Relaxed structures from a DFT study of W on Al's site in GaAlAs2 (P-4m2)

They can include metastable forms and reference structures, such as a clean host or a free molecule. Learned potentials proposed many of the starting structures, and made any amorphous part.

A periodic cell (Al23As48Ga24W, charge +2, atomic moments summing to 0.9 μB), relaxed in r2SCAN:
96
Lattice="8.0284 0 -11.3381 4.0142 12.0426 -5.6691 8.0284 4.0142 11.3381" pbc="T T T"
As 10.03 8.031 -12.768
As 10.018 12.035 -12.763
As 14.044 12.09 -12.738
Ga 12.032 8.045 -11.357
Ga 11.973 12.049 -11.299
As 8.079 2.005 -9.944
As 8.02 6.04 -9.916
As 12.058 6.044 -9.916
As 8.027 10.031 -9.917
As 12.046 10.031 -9.912
As 16.061 14.051 -9.899
Al 6.007 2.007 -8.469
W 10.034 2.011 -8.505
Al 10.038 6.044 -8.544
Al 10.027 10.029 -8.509
Al 14.05 10.044 -8.497
Al 14.054 14.052 -8.484
As 6.007 4.023 -7.095
As 10.045 3.973 -7.067
As 6.015 8.03 -7.097
As 10.045 8.014 -7.086
As 14.056 8.033 -7.097
As 6.022 12.044 -7.108
As 10.042 12.044 -7.09
As 14.045 12.045 -7.085
Ga 8.021 8.016 -5.69
Ga 12.06 8.027 -5.674
Ga 8.023 11.972 -5.706
Ga 12.046 12.034 -5.662
Ga 16.053 12.042 -5.671
Ga 7.958 4.012 -5.629
Ga 12.119 4.011 -5.631
As 4.008 2.009 -4.263
As 4.015 6.024 -4.25
As 16.058 10.037 -4.254
As 16.039 14.045 -4.251
As 12.021 14.05 -4.261
As 8.03 2.009 -4.229
As 8.036 6.03 -4.243
As 12.041 6.027 -4.245
As 3.999 10.014 -4.245
As 8.038 10.013 -4.246
As 12.049 10.025 -4.247
Al 6.018 10.019 -2.874
Al 18.061 10.049 -2.85
Al 5.998 2.009 -2.839
Al 6.013 6.031 -2.84
Al 10.041 6.015 -2.826
Al 14.064 6.015 -2.845
Al 10.05 10.024 -2.838
Al 14.06 10.036 -2.839
Al 18.042 14.046 -2.84
Al 10.058 14.05 -2.799
Al 14.035 14.052 -2.835
As 2.009 4.017 -1.44
As 6.03 4.015 -1.424
As 10.038 4.016 -1.413
As 14.043 4.019 -1.423
As 6.027 8.048 -1.419
As 10.044 8.026 -1.427
As 14.037 8.019 -1.429
As 10.05 12.033 -1.429
As 14.045 12.042 -1.432
Ga 8.032 4.025 0.005
Ga 12.043 4.008 0.007
Ga 4.011 4.085 -0.038
Ga 8.042 8.025 -0.008
Ga 12.041 8.034 0.005
Ga 16.058 8.105 -0.048
Ga 8.099 12.047 0.038
Ga 12.059 12.041 0.003
Ga 16.05 12.058 -0.017
Ga 16.038 16.051 0.004
As 3.968 2.013 1.4
As 8.046 6.028 1.42
As 12.068 6.022 1.413
As 8.018 10.026 1.417
As 12.04 10.038 1.421
As 12.046 14.048 1.414
Al 6.043 6.035 2.831
Al 10.054 6.026 2.835
Al 10.035 10.043 2.829
Al 14.04 10.043 2.831
Al 10.057 14.046 2.84
Al 14.048 14.04 2.823
As 6.042 4.026 4.24
As 10.036 4.017 4.239
As 10.03 8.034 4.236
As 10.028 12.043 4.243
Ga 12.047 15.984 5.631
Ga 8.048 4.014 5.673
Ga 8.03 8.037 5.663
Ga 12.021 8.036 5.666
Ga 12.035 12.027 5.654
As 8.03 6.026 7.076
Al 10.032 6.024 8.482

A periodic cell (Al11As24Ga12W, charge +2, net moment 1 μB), relaxed in HSE06:
48
Lattice="-4.0142 -8.0284 -5.6691 4.0142 -8.0284 5.6691 -8.0284 4.0142 5.6691" pbc="T T T"
Al -6.064 -6.019 -2.784
W -2.018 -6.022 -2.813
As -2.003 -8.033 -1.456
As -2.016 -4.003 -1.457
As -2.014 -12.043 -1.419
As -6.034 -8.042 -1.435
As -6.038 -3.991 -1.416
Ga -4.08 -8.018 0.03
Ga -8.056 -4.075 -0.025
Ga -4.066 -4.025 0.035
As -4.001 -10.037 1.405
As -0.016 -10.023 1.423
As -8.01 -6.038 1.42
As -4.001 -6.024 1.43
As -0.011 -6.017 1.442
As -4.02 -2.006 1.42
As -0.016 -2.007 1.412
As 0.006 -14.034 1.47
As -8.064 -2.018 1.472
Al -6.018 -10.029 2.805
Al -2.02 -10.018 2.839
Al -10.03 -6.06 2.78
Al -6.012 -6.024 2.835
Al -2.017 -2.024 2.837
Al -2.013 -6.025 2.86
Al -5.997 -2.02 2.875
As -6.02 -12.027 4.221
As -6.022 -8.041 4.227
As -6.006 -4.031 4.247
As -2.004 -4.018 4.244
As -6.006 0.006 4.232
As -2.006 -8.039 4.268
As 2 -8.018 4.262
Ga -8.013 -7.964 5.632
Ga -4.034 -7.969 5.639
Ga -8.007 3.97 5.63
Ga -0.003 -8.026 5.687
Ga -7.974 -3.989 5.692
Ga -3.997 -4.004 5.667
Ga -0.006 -4.015 5.668
Ga -7.97 -0.019 5.683
Ga -4.013 -0.017 5.675
As -3.995 -6.01 7.088
As 0.01 -6.017 7.086
As -4.019 -2.011 7.092
Al -6.011 -5.97 8.453
Al -1.99 -6.017 8.497
Al -6.014 -2.004 8.502

A periodic cell (Al11As24Ga12W, charge +1, net moment 2 μB), relaxed in HSE06:
48
Lattice="-4.0142 -8.0284 -5.6691 4.0142 -8.0284 5.6691 -8.0284 4.0142 5.6691" pbc="T T T"
Al -6.042 -6.021 -2.806
W -2.01 -6.016 -2.813
As -2.011 -12.044 -1.42
As -6.03 -8.033 -1.426
As -2.01 -8.048 -1.408
As -6.036 -4.002 -1.424
As -2.017 -3.987 -1.407
Ga -4.055 -8.025 0.029
Ga -8.048 -4.053 -0.019
Ga -4.059 -4.019 0.027
As 0 -14.046 1.42
As -4.012 -10.04 1.419
As -0.006 -10.031 1.426
As -8.025 -6.033 1.413
As -4.015 -6.021 1.433
As 0.001 -6.016 1.432
As -8.035 -2.011 1.42
As -4.022 -2.004 1.422
As -0.014 -2.005 1.421
Al -6.022 -10.031 2.825
Al -2.013 -10.026 2.837
Al -10.034 -6.046 2.801
Al -6.025 -6.018 2.834
Al -2.006 -6.017 2.842
Al -2.016 -2.012 2.842
Al -6.008 -2.013 2.864
As -6.026 -12.041 4.227
As -6.017 -8.027 4.233
As -2.002 -8.028 4.247
As -6.013 -4.022 4.249
As -2.002 -4.014 4.244
As -6.016 0.005 4.241
As 2 -8.022 4.254
Ga -8.017 -7.984 5.641
Ga -4.014 -7.995 5.648
Ga -8.021 3.98 5.642
Ga -0.004 -8.029 5.678
Ga -7.992 -4.004 5.689
Ga -4.002 -4.011 5.666
Ga -0.002 -4.011 5.668
Ga -7.996 -0.003 5.682
Ga -4.016 -0.013 5.668
As -3.999 -6.015 7.084
As 0.011 -6.019 7.081
As -4.012 -2.012 7.086
Al -6.01 -5.99 8.471
Al -1.994 -6.024 8.497
Al -6.012 -2.005 8.498

A periodic cell (Al11As24Ga12W, net moment 1 μB), relaxed in HSE06:
48
Lattice="-4.0142 -8.0284 -5.6691 4.0142 -8.0284 5.6691 -8.0284 4.0142 5.6691" pbc="T T T"
Al -6.026 -6.018 -2.818
W -2.01 -6.012 -2.821
As -2.002 -12.036 -1.428
As -6.02 -8.024 -1.424
As -2.004 -8.033 -1.42
As -6.014 -4.005 -1.431
As -2 -3.999 -1.421
Ga -4.004 -12.034 -0.002
Ga -4.022 -8.032 0.021
Ga -8.023 -4.022 -0.02
Ga -4.02 -4 0.017
As 0.01 -14.057 1.428
As -4.01 -10.042 1.43
As 0.006 -10.044 1.42
As -8.028 -6.023 1.407
As -4.017 -6.013 1.426
As 0.008 -6.019 1.423
As -8.041 -2.009 1.421
As -4.027 -1.991 1.431
As -0.009 -2.002 1.423
Al -6.022 -10.037 2.83
Al -1.996 -10.034 2.83
Al -10.031 -6.029 2.809
Al -6.024 -6.013 2.826
Al -2 -6.011 2.826
Al -2.012 -1.999 2.839
Al -6.023 -2.006 2.856
As -6.021 -12.049 4.225
As -6.019 -8.021 4.222
As -1.992 -8.023 4.226
As 2.01 -8.03 4.24
As -6.015 -4.017 4.246
As -1.995 -4.009 4.238
As -6.018 0.008 4.239
Ga -4.004 -8.024 5.64
Ga -8.013 -8.021 5.65
Ga 0.005 -8.029 5.664
Ga -8.015 -4.022 5.677
Ga -4.002 -4.014 5.66
Ga -8.01 0.006 5.677
Ga -4.013 -0.003 5.663
As -4.001 -6.024 7.07
As 0.014 -6.021 7.077
As -4.009 -2.01 7.082
Al -6.004 -6.008 8.474
Al -1.997 -6.023 8.49
Al -6.013 -2.003 8.496
Ga -4.006 -4.032 11.316

A periodic cell (Al11As24Ga12W, charge +3), relaxed in HSE06 with forces of up to 0.11 eV/Å left:
48
Lattice="-4.0142 -8.0284 -5.6691 4.0142 -8.0284 5.6691 -8.0284 4.0142 5.6691" pbc="T T T"
Al -6.076 -6.022 -2.773
W -2.014 -6.011 -2.806
As -2.013 -7.992 -1.454
As -2.013 -12.041 -1.41
As -6.044 -8.047 -1.441
As -6.033 -3.988 -1.427
As -2.001 -4.013 -1.445
Ga -8.053 -4.113 -0.054
Ga -4.118 -8.018 0.047
Ga -4.091 -4.034 0.048
As -4.002 -10.037 1.403
As -0.015 -10.016 1.433
As -8.015 -6.041 1.419
As -4.003 -6.028 1.439
As -4.037 -2.006 1.406
As -0.031 -2.006 1.43
As 0.041 -14.039 1.469
As -0.004 -6.014 1.456
As -8.112 -2.018 1.456
Al -6.013 -10.031 2.805
Al -2.025 -10.013 2.835
Al -10.031 -6.073 2.77
Al -6.018 -6.027 2.832
Al -2.041 -2.035 2.842
Al -2.013 -6.024 2.863
Al -5.995 -2.025 2.892
As -6.021 -12.036 4.213
As -6.02 -8.041 4.223
As -6.008 -4.039 4.245
As -2.005 -4.021 4.247
As -6.002 0.008 4.23
As -2.006 -8.04 4.261
As 1.996 -8.018 4.27
Ga -8.006 -7.93 5.619
Ga -4.031 -7.932 5.618
Ga -8.002 3.939 5.615
Ga -0.01 -8.023 5.682
Ga -7.944 -3.983 5.712
Ga -3.996 -4.001 5.664
Ga -0.009 -4.007 5.665
Ga -7.937 -0.02 5.706
Ga -4.015 -0.031 5.678
As -3.984 -6.004 7.091
As 0.026 -6.013 7.071
As -4.012 -2.019 7.096
Al -6 -5.953 8.441
Al -1.973 -6.024 8.489
Al -5.997 -2.003 8.505

A periodic cell (Al11As24Ga12W, charge -3), relaxed in HSE06:
48
Lattice="-4.0142 -8.0284 -5.6691 4.0142 -8.0284 5.6691 -8.0284 4.0142 5.6691" pbc="T T T"
W -2.385 -6.015 -3.084
Al -2.016 -9.914 -2.802
Al -5.934 -6.031 -2.735
As -2.002 -11.983 -1.464
As -2.007 -7.833 -1.513
As -2.005 -4.188 -1.525
As -5.981 -4.012 -1.369
As -5.989 -8.048 -1.344
Ga -3.961 -12.064 0.041
Ga -8.036 -8.004 0.018
Ga -3.9 -8.037 0.03
Ga -0.08 -8.025 -0.005
Ga -3.897 -3.997 0.002
Ga -0.08 -3.989 -0.014
Ga -7.988 -3.932 0.067
As -0.297 -14.078 1.136
As 0 -10.054 1.414
As -8.034 -6.001 1.443
As -4.003 -6.002 1.445
As 0.025 -6.007 1.418
As 0.004 -1.985 1.433
As -3.995 -10.06 1.466
As -4 -1.993 1.458
As -8.181 -2.002 1.572
Al 1.995 -10.15 2.841
Al -6.007 -5.996 2.841
Al -1.975 -6.018 2.835
Al -6.055 -1.986 2.815
Al -1.973 -10.067 2.864
Al -6.012 -10.042 2.851
Al 1.997 -6.019 2.866
Al -1.988 -1.977 2.864
As -5.975 -12.06 4.237
As 2.009 -8.096 4.184
As -5.972 -8.011 4.227
As -1.958 -8.029 4.247
As -6.036 -3.992 4.258
As -1.971 -4.009 4.268
As -6.039 0.004 4.262
Ga -7.989 -7.969 5.621
Ga -8.003 3.921 5.596
Ga -3.962 -8.111 5.715
Ga 0.055 -8.026 5.694
Ga -4.016 -4.023 5.671
As -4.019 -6.039 7.085
As -4.015 -2.005 7.105
As 0.043 -6.04 7.153
Al -2.007 -6.034 8.501

A periodic cell (Al11As24Ga12W, charge -2, net moment 1 μB), relaxed in HSE06 with forces of up to 0.14 eV/Å left:
48
Lattice="-4.0142 -8.0284 -5.6691 4.0142 -8.0284 5.6691 -8.0284 4.0142 5.6691" pbc="T T T"
W -2.091 -6.023 -2.939
Al -1.98 -9.967 -2.788
Al -6.007 -6.026 -2.817
As -1.957 -4.119 -1.45
As -2.003 -12.02 -1.441
As -5.981 -8.025 -1.393
As -1.958 -7.922 -1.439
As -5.98 -4.021 -1.416
Ga -3.992 -12.047 0.017
Ga -0.006 -8.055 0.019
Ga -8.011 -8.011 0.003
Ga -3.928 -8.033 0.02
Ga -7.977 -3.988 0.025
Ga -3.932 -3.997 -0.003
Ga -0.009 -3.98 0.015
As -0.08 -14.06 1.359
As 0.025 -10.072 1.444
As -8.013 -6.019 1.439
As -3.996 -6.004 1.432
As 0.031 -6.015 1.41
As -3.982 -1.993 1.448
As 0.045 -1.975 1.445
As -4.003 -10.054 1.45
As -8.033 -2.011 1.479
Al -1.979 -10.055 2.847
Al -5.995 -6.016 2.843
Al -1.97 -6.009 2.82
Al 2.011 -6.021 2.845
Al -6.008 -1.996 2.839
Al -1.966 -1.979 2.844
Al 2.022 -10.103 2.87
Al -6.01 -10.045 2.852
As 2.022 -8.053 4.222
As -5.998 -8.026 4.243
As -1.964 -8.019 4.223
As -1.985 -4.004 4.246
As -5.992 -12.052 4.253
As -6.007 -4.009 4.253
As -6.015 0.006 4.255
Ga -3.964 -8.072 5.677
Ga -8.02 -8.024 5.656
Ga 0.031 -8.03 5.68
Ga -4.002 -4.026 5.675
Ga -8.015 3.994 5.653
As -4.017 -6.038 7.088
As 0 -6.027 7.109
As -4.001 -2.004 7.092
Al -2.014 -6.022 8.509

A periodic cell (Al11As24Ga12W, charge -1, net moment 2 μB), relaxed in HSE06:
48
Lattice="-4.0142 -8.0284 -5.6691 4.0142 -8.0284 5.6691 -8.0284 4.0142 5.6691" pbc="T T T"
W -2.129 -6.024 -2.902
Al -6.056 -6.02 -2.815
As -2.023 -12.018 -1.446
As -6.005 -8.024 -1.408
As -1.968 -7.98 -1.43
As -1.978 -4.062 -1.441
As -6.014 -4.012 -1.423
Ga -4.013 -12.041 0.008
Ga -8.024 -8.022 0.003
Ga -3.972 -8.027 0.009
Ga 0.004 -8.044 0.01
Ga -8.003 -3.986 0.027
Ga -3.98 -4.002 -0.007
Ga -0.003 -3.99 0.006
As -0.127 -14.044 1.361
As -0.004 -10.058 1.43
As -4.02 -10.042 1.436
As -8.02 -6.02 1.429
As -4.011 -6.008 1.428
As 0.012 -6.015 1.414
As -3.998 -2 1.433
As 0.014 -1.979 1.434
As -8.044 -2.013 1.497
Al 1.999 -10.074 2.832
Al -6.026 -10.041 2.843
Al -2.004 -10.044 2.838
Al -10.025 -5.979 2.838
Al -6.01 -6.021 2.841
Al -1.993 -6.015 2.826
Al 2.002 -6.018 2.835
Al -6.01 -2.004 2.84
Al -1.991 -1.987 2.838
As -6.009 -12.047 4.25
As -6.013 -8.03 4.245
As -1.996 -8.025 4.229
As 1.999 -8.048 4.223
As -6.014 -4.013 4.246
As -2.002 -4.006 4.239
As -6.02 0 4.248
Ga -8.04 -8.011 5.641
Ga -3.992 -8.073 5.684
Ga 0.004 -8.031 5.672
Ga -4.011 -4.027 5.67
As -4.026 -6.038 7.087
As -0.027 -6.024 7.097
As -4.014 -2.011 7.088
Al -2.028 -6.023 8.509
Ga -4.02 -4.024 11.314

A periodic cell (Al11As24Ga12W, charge -1), relaxed in HSE06 with forces of up to 0.12 eV/Å left:
48
Lattice="-4.0142 -8.0284 -5.6691 4.0142 -8.0284 5.6691 -8.0284 4.0142 5.6691" pbc="T T T"
Al -2.01 -10.02 -2.825
Al -6.014 -6.021 -2.836
W -2.027 -6.017 -2.845
As -2.014 -12.04 -1.433
As -6.014 -8.021 -1.413
As -2.009 -7.994 -1.434
As -6.012 -4.015 -1.426
As -2.002 -4.041 -1.432
Ga -4.012 -12.041 0.005
Ga -8.03 -8.022 0
Ga -3.99 -8.036 0.019
Ga -0.017 -8.048 0.004
Ga -8.017 -4.002 0.001
Ga -3.996 -4.001 0.011
Ga -0.011 -3.992 0.001
As 0.011 -14.059 1.425
As 0.004 -10.053 1.427
As -4.021 -10.047 1.44
As -8.034 -6.019 1.421
As -4.022 -6.013 1.429
As -0.003 -6.016 1.407
As -8.057 -2.009 1.443
As -4.014 -1.993 1.437
As 0.001 -1.995 1.424
Al -6.028 -10.042 2.845
Al -1.999 -10.04 2.837
Al 2.011 -10.048 2.841
Al -6.026 -6.017 2.836
Al -2.001 -6.011 2.821
Al 1.993 -6.019 2.829
Al -6.028 -2.002 2.836
Al -1.999 -1.995 2.844
As -6.024 -12.051 4.24
As -6.023 -8.023 4.234
As -1.999 -8.017 4.224
As 2.006 -8.029 4.234
As -6.026 -4.012 4.248
As -2.008 -4.011 4.247
As -6.026 0.005 4.245
Ga -8.03 -8.036 5.66
Ga -4 -8.047 5.663
Ga 0.002 -8.029 5.665
Ga -4.02 -4.018 5.672
As -4.017 -6.029 7.081
As 0 -6.025 7.09
As -4.017 -2.006 7.09
Al -2.014 -6.021 8.501
Ga -4.018 -4.018 11.329

A periodic cell (Al11As24Ga12W, net moment 3 μB), relaxed in HSE06:
48
Lattice="-4.0142 -8.0284 -5.6691 4.0142 -8.0284 5.6691 -8.0284 4.0142 5.6691" pbc="T T T"
W -2.068 -6.02 -2.915
Al -6.096 -6.016 -2.816
As -2.024 -12.031 -1.435
As -6.021 -8.025 -1.424
As -1.966 -8.003 -1.424
As -6.031 -4.008 -1.417
As -1.992 -4.038 -1.427
Ga -4.02 -12.037 0.004
Ga -0.019 -12.005 -0.022
Ga -8.022 -8.036 0.005
Ga -4.006 -8.028 -0.005
Ga -8.03 -4.024 0.01
Ga -4.013 -4.01 -0.002
As -0.134 -14.033 1.386
As -4.017 -10.034 1.423
As -0.011 -10.042 1.434
As -8.013 -6.03 1.423
As -4.009 -6.021 1.417
As 0.007 -6.019 1.426
As -3.975 -2.003 1.42
As 0.017 -1.994 1.422
As -7.961 -2.016 1.465
Al -6.021 -10.034 2.841
Al -2.017 -10.035 2.842
Al 1.999 -10.042 2.825
Al -10.02 -6.01 2.823
Al -6.008 -6.022 2.838
Al -2.002 -6.019 2.832
Al -1.982 -1.999 2.838
Al -5.958 -2.011 2.858
As -2.008 -8.028 4.245
As 1.991 -8.032 4.242
As -2 -4.011 4.239
As -6.027 -12.042 4.252
As -6.024 -8.028 4.25
As -6.004 -4.021 4.251
As -6.011 0 4.251
Ga -4.013 -8.034 5.673
Ga -0.006 -8.028 5.679
Ga 4.001 -8.043 5.654
Ga -7.999 -4.016 5.685
Ga -4.001 -4.019 5.671
Ga -8.012 0.003 5.677
As -4.024 -6.025 7.088
As -0.047 -6.018 7.086
As -4.01 -2.014 7.094
Al -2.032 -6.024 8.514
Al -6.019 -2.005 8.501

A periodic cell (Al11As24Ga12W, charge +2, net moment 1 μB), relaxed in DD-RSH-CAM:
48
Lattice="-4.0142 -8.0284 -5.6691 4.0142 -8.0284 5.6691 -8.0284 4.0142 5.6691" pbc="T T T"
Al -6.069 -6.018 -2.783
W -2.019 -6.018 -2.81
As -2.007 -8.037 -1.467
As -2.01 -3.994 -1.463
As -2.011 -12.045 -1.422
As -6.03 -8.043 -1.44
As -6.037 -3.989 -1.421
Ga -4.076 -8.02 0.031
Ga -8.054 -4.071 -0.024
Ga -4.062 -4.024 0.032
As -4.001 -10.039 1.413
As -0.017 -10.024 1.426
As -8.01 -6.037 1.427
As -4.001 -6.023 1.433
As -4.018 -2.009 1.427
As -0.016 -2.002 1.414
As 0 -14.04 1.48
As -0.012 -6.019 1.452
As -8.06 -2.015 1.48
Al -6.019 -10.029 2.805
Al -2.018 -10.017 2.839
Al -10.032 -6.064 2.779
Al -6.01 -6.025 2.835
Al -2.014 -2.024 2.836
Al -2.015 -6.026 2.861
Al -5.995 -2.021 2.876
As -6.017 -12.026 4.215
As -6.024 -8.041 4.22
As -6.008 -4.032 4.243
As -2.007 -4.017 4.238
As -6.009 0.007 4.226
As -2.004 -8.039 4.263
As 1.998 -8.016 4.256
Ga -8.012 -7.971 5.635
Ga -4.035 -7.973 5.638
Ga -0.003 -8.028 5.688
Ga -7.98 -3.988 5.69
Ga -3.998 -4.006 5.668
Ga -0.007 -4.013 5.666
Ga -7.972 -0.02 5.686
Ga -4.012 -0.015 5.672
As -3.994 -6.015 7.094
As 0.009 -6.015 7.087
As -4.02 -2.009 7.095
Al -6.013 -5.966 8.451
Al -1.988 -6.016 8.497
Al -6.012 -2.004 8.502
Ga -3.993 -4.052 11.296

A periodic cell (Al11As24Ga12W, charge +1, net moment 2 μB), relaxed in DD-RSH-CAM:
48
Lattice="-4.0142 -8.0284 -5.6691 4.0142 -8.0284 5.6691 -8.0284 4.0142 5.6691" pbc="T T T"
Al -6.04 -6.02 -2.809
W -2.007 -6.013 -2.81
As -2.001 -12.041 -1.424
As -6.026 -8.032 -1.436
As -2.015 -8.046 -1.423
As -6.036 -4.003 -1.428
As -2.01 -3.99 -1.412
Ga -4.014 -12.039 -0.002
Ga -4.052 -8.029 0.024
Ga -8.048 -4.048 -0.014
Ga -4.053 -4.013 0.024
As 0.005 -14.052 1.435
As -4.015 -10.042 1.429
As -0.008 -10.029 1.429
As -8.02 -6.031 1.423
As -4.012 -6.019 1.429
As 0 -6.021 1.439
As -8.038 -2.004 1.422
As -4.024 -2.003 1.434
As -0.013 -2 1.422
Al -6.028 -10.035 2.824
Al -2.014 -10.024 2.839
Al -10.035 -6.044 2.799
Al -6.018 -6.019 2.835
Al -2.008 -6.017 2.842
Al -2.013 -2.014 2.84
Al -6.016 -2.012 2.862
As -6.023 -12.041 4.224
As -6.026 -8.03 4.224
As -2.003 -8.026 4.242
As 2.001 -8.027 4.245
As -6.014 -4.022 4.244
As -2.005 -4.014 4.239
As -6.018 0.005 4.234
Ga -4.023 -7.997 5.644
Ga -8.019 3.988 5.643
Ga -8.014 -7.995 5.653
Ga -0.003 -8.03 5.676
Ga -8.001 -4.003 5.682
Ga -4.004 -4.013 5.671
Ga -7.995 -0.005 5.685
Ga -4.015 -0.008 5.667
As -3.999 -6.022 7.092
As 0.011 -6.019 7.086
As -4.018 -2.007 7.091
Al -6.013 -5.998 8.47
Al -1.992 -6.022 8.498
Al -6.014 -2.005 8.503

A periodic cell (Al11As24Ga12W, net moment 1 μB), relaxed in DD-RSH-CAM:
48
Lattice="-4.0142 -8.0284 -5.6691 4.0142 -8.0284 5.6691 -8.0284 4.0142 5.6691" pbc="T T T"
Al -6.019 -6.021 -2.826
W -2.012 -6.016 -2.819
As -1.999 -12.034 -1.437
As -6.012 -8.023 -1.428
As -2.003 -8.031 -1.428
As -6.019 -4.01 -1.441
As -1.999 -4.005 -1.426
Ga -4.005 -12.036 -0.005
Ga -4.014 -8.032 0.02
Ga -8.023 -4.018 -0.013
Ga -4.02 -4 0.01
As 0.015 -14.055 1.429
As -4.014 -10.044 1.436
As 0.005 -10.041 1.428
As -8.023 -6.022 1.417
As -4.014 -6.009 1.428
As 0.01 -6.02 1.422
As -8.047 -2.005 1.426
As -4.023 -1.998 1.438
As -0.005 -1.995 1.43
Al -6.026 -10.037 2.83
Al -1.999 -10.033 2.831
Al -10.03 -6.022 2.812
Al -6.02 -6.017 2.83
Al -1.997 -6.011 2.824
Al -6.028 -2.005 2.846
Al -2.008 -2 2.84
As -6.018 -12.045 4.225
As -6.019 -8.026 4.223
As -1.99 -8.02 4.219
As 2.009 -8.033 4.233
As -6.016 -4.015 4.236
As -2.002 -4.01 4.234
As -6.023 0.005 4.232
Ga -4 -8.027 5.643
Ga -8.016 -8.02 5.654
Ga 0.004 -8.03 5.667
Ga -8.018 -4.025 5.673
Ga -4.008 -4.017 5.665
Ga -8.015 0.012 5.677
Ga -4.013 0.003 5.66
As -4 -6.03 7.082
As 0.013 -6.02 7.084
As -4.013 -2.005 7.083
Al -6.006 -6.016 8.479
Al -1.995 -6.021 8.493
Al -6.015 -2.004 8.498
Ga -4.006 -4.026 11.319

A periodic cell (Al11As24Ga12W, charge +3), relaxed in DD-RSH-CAM with forces of up to 0.11 eV/Å left:
48
Lattice="-4.0142 -8.0284 -5.6691 4.0142 -8.0284 5.6691 -8.0284 4.0142 5.6691" pbc="T T T"
Al -6.079 -6.022 -2.772
W -2.015 -6.008 -2.803
As -2.015 -7.996 -1.464
As -1.997 -4.007 -1.452
As -2.011 -12.043 -1.414
As -6.041 -8.047 -1.445
As -6.032 -3.987 -1.433
Ga -8.051 -4.11 -0.053
Ga -4.114 -8.02 0.047
Ga -4.087 -4.033 0.044
As -4.001 -10.039 1.411
As -0.015 -10.016 1.437
As -8.014 -6.041 1.427
As -4.002 -6.027 1.441
As -4.037 -2.008 1.412
As -0.033 -2.001 1.433
As 0.037 -14.041 1.479
As -0.005 -6.016 1.464
As -8.11 -2.017 1.462
Al -6.013 -10.031 2.804
Al -2.023 -10.012 2.835
Al -10.033 -6.077 2.77
Al -6.015 -6.029 2.832
Al -2.041 -2.035 2.843
Al -2.015 -6.026 2.864
Al -5.995 -2.026 2.891
As -6.019 -12.034 4.208
As -6.022 -8.042 4.217
As -6.011 -4.041 4.24
As -2.008 -4.022 4.241
As -6.005 0.008 4.223
As -2.005 -8.041 4.257
As 1.994 -8.016 4.266
Ga -8.006 -7.935 5.623
Ga -4.032 -7.936 5.618
Ga -8.002 3.945 5.615
Ga -0.01 -8.024 5.683
Ga -7.949 -3.983 5.711
Ga -3.998 -4.004 5.665
Ga -0.01 -4.005 5.662
Ga -7.938 -0.02 5.708
Ga -4.016 -0.028 5.676
As -3.982 -6.009 7.098
As 0.026 -6.01 7.072
As -4.012 -2.017 7.098
Al -6.001 -5.949 8.44
Al -1.97 -6.022 8.489
Al -5.997 -2.003 8.504

A periodic cell (Al11As24Ga12W, charge -3), relaxed in DD-RSH-CAM:
48
Lattice="-4.0142 -8.0284 -5.6691 4.0142 -8.0284 5.6691 -8.0284 4.0142 5.6691" pbc="T T T"
W -2.385 -6.015 -3.082
Al -2.017 -9.913 -2.799
Al -5.938 -6.031 -2.733
As -2.003 -11.982 -1.472
As -2.003 -7.832 -1.513
As -1.999 -4.189 -1.526
As -5.981 -4.01 -1.374
As -5.989 -8.049 -1.35
Ga -3.96 -12.065 0.042
Ga -8.036 -8.004 0.019
Ga -3.9 -8.037 0.028
Ga -0.075 -8.027 -0.006
Ga -3.896 -3.996 0.001
Ga -0.075 -3.988 -0.012
Ga -7.987 -3.931 0.067
As -0.303 -14.077 1.141
As -0.002 -10.055 1.418
As -8.035 -6 1.449
As -4.004 -6.002 1.447
As 0.026 -6.007 1.422
As 0.003 -1.985 1.438
As -3.995 -10.058 1.469
As -4 -1.995 1.463
As -8.182 -2.002 1.578
Al 1.993 -10.151 2.843
Al -6.008 -5.996 2.841
Al -1.976 -6.017 2.835
Al -6.057 -1.986 2.813
Al -1.975 -10.064 2.865
Al -6.011 -10.041 2.851
Al 2 -6.019 2.866
Al -1.99 -1.979 2.865
As -5.972 -12.06 4.232
As 2.008 -8.096 4.176
As -5.969 -8.01 4.222
As -1.958 -8.027 4.242
As -6.035 -3.992 4.252
As -1.971 -4.01 4.264
As -6.039 0.003 4.257
Ga -7.99 -7.971 5.616
Ga -8.003 3.922 5.593
Ga -3.961 -8.114 5.715
Ga 0.057 -8.026 5.695
Ga -4.015 -4.024 5.672
As -4.022 -6.041 7.089
As -4.015 -2.005 7.11
As 0.041 -6.04 7.161
Al -2.01 -6.033 8.501

A periodic cell (Al11As24Ga12W, charge -2, net moment 1 μB), relaxed in DD-RSH-CAM with forces of up to 0.15 eV/Å left:
48
Lattice="-4.0142 -8.0284 -5.6691 4.0142 -8.0284 5.6691 -8.0284 4.0142 5.6691" pbc="T T T"
W -2.089 -6.022 -2.936
Al -1.981 -9.968 -2.787
Al -6.011 -6.027 -2.817
As -1.954 -4.117 -1.45
As -2.003 -12.02 -1.448
As -5.979 -8.025 -1.398
As -1.958 -7.924 -1.44
As -5.982 -4.021 -1.423
Ga -3.992 -12.045 0.015
Ga -0.003 -8.055 0.018
Ga -8.012 -8.009 0.001
Ga -3.929 -8.034 0.021
Ga -7.975 -3.988 0.026
Ga -3.934 -3.995 -0.005
Ga -0.006 -3.981 0.017
As -0.082 -14.062 1.366
As 0.023 -10.071 1.447
As -8.014 -6.019 1.446
As -3.996 -6.002 1.433
As 0.032 -6.017 1.416
As 0.045 -1.973 1.448
As -4.004 -10.053 1.458
As -8.034 -2.01 1.483
As -3.981 -1.997 1.455
Al -1.979 -10.053 2.847
Al -5.994 -6.015 2.843
Al -1.971 -6.009 2.82
Al 2.015 -6.02 2.844
Al -6.009 -1.997 2.837
Al -1.965 -1.979 2.844
Al 2.019 -10.103 2.871
Al -6.012 -10.046 2.853
As -5.988 -12.052 4.249
As 2.019 -8.052 4.215
As -5.999 -8.025 4.238
As -1.962 -8.018 4.218
As -6.004 -4.008 4.248
As -1.987 -4.003 4.241
As -6.017 0.006 4.249
Ga -8.016 3.997 5.65
Ga -3.964 -8.073 5.675
Ga -8.021 -8.027 5.655
Ga 0.032 -8.032 5.681
Ga -4.001 -4.029 5.677
As -4.019 -6.043 7.095
As -0.002 -6.025 7.112
As -4 -2.002 7.093
Al -2.014 -6.021 8.509
